First-principles data

We ran rev-vdW-DF2 on C4H5BrClN3 (P-1) (remark: doubtful) and found that its electron effective mass is 4.40 mₑ.